According to HSE06, the complex formed by a H interstitial defect and Y on the Ge site in alpha-quartz germanium(IV) oxide in P3121 (charge +1, spin 1/2, about C1 symmetry, nucleus: H with 1 O at 0.99 Å, part of the defect, 2.55 Å from the atom with the most spin) (remark: a lower, rearranged state exists) has a ¹H Fermi contact coupling of 0.09 MHz, an electron–nuclear dipolar coupling A_dip of ¹H (A∥ = A_iso + 2A_dip) of 4.14 MHz and a spin-up minus spin-down electron count in the atom's Voronoi cell of -0.001 electrons. At the r²SCAN on HSE06 geometries level, the complex formed by a H interstitial defect and Mg on the B site in cubic BN (boron nitride) in F-43m (charge -1, spin 1/2, about C3v symmetry, nucleus: H with 3 B at 1.61 Å, 1 Mg at 1.67 Å and 3 N at 1.83 Å, part of the defect and with the most spin) (remark: this charge is never the stable one) shows a ¹H Fermi contact coupling of 1332 MHz, an electron–nuclear dipolar coupling A_dip of ¹H (A∥ = A_iso + 2A_dip) of 1.76 MHz and a spin-up minus spin-down electron count in the atom's Voronoi cell of 0.499 electrons. According to HSE06, Al on Mg's site next to interstitial H in MgO in Fm-3m (charge +1, spin 1/2, about Cs symmetry, nucleus: H with 4 Mg at 1.84 to 1.91 Å and 4 O at 1.91 to 1.98 Å, part of the defect and with the most spin) (remark: this charge is never the stable one) has a ¹H Fermi contact coupling of 1195 MHz, an electron–nuclear dipolar coupling A_dip of ¹H (A∥ = A_iso + 2A_dip) of 1.71 MHz, a spin-up minus spin-down electron count in the atom's Voronoi cell of 0.507 electrons, a PAW-sphere s spin population of the atom of 0.306 electrons and an integrated p spin density inside the atomic PAW sphere of 0.001 electrons. According to DD-PBE0 on HSE06 geometries, the complex formed by a H interstitial defect and Ti on the Hf site in tetragonal HfSiO4 (hafnium(IV) silicate) in I41/amd (charge 0, spin 1/2, about C1 symmetry, nucleus: H with 1 O at 0.98 Å, part of the defect, 2.42 Å from the atom with the most spin) has a ¹H Fermi contact coupling of 1.96 MHz, an electron–nuclear dipolar coupling A_dip of ¹H (A∥ = A_iso + 2A_dip) of 5.98 MHz and a spin-up minus spin-down electron count in the atom's Voronoi cell of 0.009 electrons. At the PBEsol on HSE06 geometries level, the complex formed by a H interstitial defect and an Y vacancy defect in cubic yttrium sesquioxide (charge -1, spin 1/2, on the Y site with 6 O at a mean 2.28 Å, about C1 symmetry, nucleus: H with 1 O at 0.97 Å, part of the defect, 3.84 Å from the atom with the most spin) (remark: this charge is never the stable one) shows a ¹H Fermi contact coupling of -0.04 MHz, an electron–nuclear dipolar coupling A_dip of ¹H (A∥ = A_iso + 2A_dip) of 1.01 MHz and a spin-up minus spin-down electron count in the atom's Voronoi cell of -0.001 electrons. According to HSE06, the complex formed by a H interstitial defect and a H interstitial defect in θ-aluminum(III) oxide in C2/m (charge -1, spin 1/2, about C1 symmetry, nucleus: H with 2 Al at 1.62 to 1.63 Å, part of the defect, 2.18 Å from the atom with the most spin) (remark: this charge is never the stable one) has a ¹H Fermi contact coupling of 0.04 MHz, an electron–nuclear dipolar coupling A_dip of ¹H (A∥ = A_iso + 2A_dip) of 4.00 MHz and a spin-up minus spin-down electron count in the atom's Voronoi cell of -0.001 electrons. At the r²SCAN on HSE06 geometries level, the complex formed by a H interstitial defect and N on the P site in InP (indium monophosphide) (charge 0, spin 1/2, about C3v symmetry, nucleus: H with 1 N at 1.03 Å, part of the defect, 2.32 Å from the atom with the most spin) shows a ¹H Fermi contact coupling of -25.7 MHz, an electron–nuclear dipolar coupling A_dip of ¹H (A∥ = A_iso + 2A_dip) of 20.6 MHz and a spin-up minus spin-down electron count in the atom's Voronoi cell of 0.199 electrons. According to PBEsol on HSE06 geometries, Ti on Hf's site next to interstitial H in HfZrO4 in Pc (polar orthorhombic phase, Hf and Zr in alternate (001) planes, charge -2, spin 1/2, about C1 symmetry, nucleus: H with 1 Zr at 1.96 Å, 1 Hf at 1.98 Å and 2 O at 2.13 to 2.15 Å, part of the defect, 2.59 Å from the atom with the most spin) has a ¹H Fermi contact coupling of -2.75 MHz, an electron–nuclear dipolar coupling A_dip of ¹H (A∥ = A_iso + 2A_dip) of 4.75 MHz and a spin-up minus spin-down electron count in the atom's Voronoi cell of 0.010 electrons. At the DD-PBE0 on HSE06 geometries level, the complex formed by a H interstitial defect and Ti on the Ga site in β-gallium sesquioxide in C2/m (charge +1, spin 1/2, on the Ga site with 6 O at a mean 2.00 Å, about C1 symmetry, nucleus: H with 1 O at 0.98 Å, part of the defect, 2.86 Å from the atom with the most spin) shows a ¹H Fermi contact coupling of 0.58 MHz, an electron–nuclear dipolar coupling A_dip of ¹H (A∥ = A_iso + 2A_dip) of 3.25 MHz and a spin-up minus spin-down electron count in the atom's Voronoi cell of 0.001 electrons. At the r²SCAN on HSE06 geometries level, Be on Al's site next to interstitial H in wurtzite AlN in P63mc (charge -1, spin 1/2, about Cs symmetry, nucleus: H with 3 Al at 1.94 to 2.05 Å and 3 N at 2.01 to 2.14 Å, part of the defect and with the most spin) (remark: this charge is never the stable one) shows a ¹H Fermi contact coupling of 1110 MHz, an electron–nuclear dipolar coupling A_dip of ¹H (A∥ = A_iso + 2A_dip) of 1.98 MHz and a spin-up minus spin-down electron count in the atom's Voronoi cell of 0.512 electrons. At the DD-PBE0 on HSE06 geometries level, Ti on Hf's site next to interstitial H in HfO2 in Pca21 (charge -3, spin 1, about C1 symmetry, nucleus: H with 2 Hf at 1.96 to 1.97 Å and 2 O at 2.15 to 2.17 Å, part of the defect, 2.62 Å from the atom with the most spin) (remark: the electron may be partly the host's own) shows a ¹H Fermi contact coupling of -1.29 MHz, an electron–nuclear dipolar coupling A_dip of ¹H (A∥ = A_iso + 2A_dip) of 4.28 MHz and a spin-up minus spin-down electron count in the atom's Voronoi cell of 0.022 electrons. At the HSE06 level, the complex formed by a H interstitial defect and O on the As site in GaAs (gallium monoarsenide) (charge +1, spin 1/2, about Cs symmetry, nucleus: H with 1 O at 0.99 Å, part of the defect, 2.26 Å from the atom with the most spin) (remark: this charge is never the stable one) shows a ¹H Fermi contact coupling of -14.7 MHz, an electron–nuclear dipolar coupling A_dip of ¹H (A∥ = A_iso + 2A_dip) of 20.1 MHz, a spin-up minus spin-down electron count in the atom's Voronoi cell of 0.230 electrons, a PAW-sphere s spin population of the atom of -0.002 electrons and an integrated p spin density inside the atomic PAW sphere of 0.013 electrons. At the r²SCAN on HSE06 geometries level, the complex formed by a H interstitial defect and Y on the Zr site in zircon-type ZrSiO4 (charge -1, spin 1/2, about C1 symmetry, nucleus: H with 1 O at 0.98 Å and 1 Zr at 2.55 Å, part of the defect, 2.55 Å from the atom with the most spin) (remark: this charge is never the stable one) shows a ¹H Fermi contact coupling of 7.58 MHz, an electron–nuclear dipolar coupling A_dip of ¹H (A∥ = A_iso + 2A_dip) of 4.04 MHz and a spin-up minus spin-down electron count in the atom's Voronoi cell of 0.017 electrons. According to r²SCAN on HSE06 geometries, Mg on C's site next to interstitial H in C in Fd-3m (charge 0, spin 1/2, about Cs symmetry, nucleus: H with 1 C at 1.04 Å and 1 Mg at 1.56 Å, part of the defect, 2.41 Å from the atom with the most spin) has a ¹H Fermi contact coupling of -0.87 MHz, an electron–nuclear dipolar coupling A_dip of ¹H (A∥ = A_iso + 2A_dip) of -3.23 MHz and a spin-up minus spin-down electron count in the atom's Voronoi cell of 0.011 electrons. According to DD-PBE0 on HSE06 geometries, Sc on Zr's site next to interstitial H in monoclinic ZrO2 in P21/c (charge +1, spin 1/2, about C1 symmetry, nucleus: H with 1 O at 0.98 Å and 1 Sc at 2.28 Å, part of the defect, 2.66 Å from the atom with the most spin) (remark: a lower, rearranged state exists) has a ¹H Fermi contact coupling of 0.27 MHz, an electron–nuclear dipolar coupling A_dip of ¹H (A∥ = A_iso + 2A_dip) of 2.99 MHz and a spin-up minus spin-down electron count in the atom's Voronoi cell of -0.001 electrons.